First-principles data

| Crystal | Symmetry | Method | Formation energy [eV per atom] |
|---|---|---|---|
| scandium nickel germanide (Sc6Ni5Ge) | Cmmm, orthorhombic | r2SCAN | -0.51 |